Computed values

crystal	symmetry	case	method	remark	surface energy [J/m2]
LiCaGe2	Pnma	(101) surface	DFT-r2SCAN	-	0.7
InSiSe$_3$	P$\bar{3}$1m	(0001) facet	DFT-r2SCAN	-	0.0
Ti$_6$Ge$_5$	Ibam	(101) facet	DFT-r2SCAN	-	1.7
Pd$_{15}$PtCd$_4$	P4/mmm	(112) facet	DFT-r2SCAN	-	1.5
TmMnSi	Pnma	(201) facet	DFT-r2SCAN	-	1.6
CdAlSbS	R3m	(01-15) surface	r2SCAN+rVV10	may be polar	0.8
MnAl$_2$Te$_4$	I$\bar{4}$2m	(101) facet	r2SCAN+rVV10	-	0.5
elpasolite caesium lithium yttrium chloride	-	(110) facet	r2SCAN+rVV10	-	0.3
TeO3	R-3c	(11-20) surface	DFT-r2SCAN	-	1.4
SrIn$_2$I$_8$	C2/m	(021) facet	r2SCAN+rVV10	-	0.2
ZnAlSbTe	Pmm2	(112) surface	r2SCAN+rVV10	-	0.6
AlTi4N3	P63/mmc	(10-11) surface	DFT-r2SCAN	-	2.1
RbBiS$_2$	R$\bar{3}$m	(10$\bar{1}$4) facet	r2SCAN+rVV10	-	0.3
Ta3Pd7Au2	I4/mmm	(118) surface	DFT-r2SCAN	-	2.0
CdAlBiTe	R3m	(11-20) surface	r2SCAN+rVV10	-	0.5
POClF2	Pnma	(102) surface	r2SCAN+rVV10	-	0.1
B2 ScIr	-	(110) facet	DFT-r2SCAN	-	2.1
MoCoAs	Pnma	(100) facet	DFT-r2SCAN	-	1.6
ScAsO$_3$	R3m	(01$\bar{1}$1) facet	DFT-r2SCAN	-	0.9
Hf3Zr2Ni2	C2/m	(40-1) surface, no spin	DFT-r2SCAN	-	2.0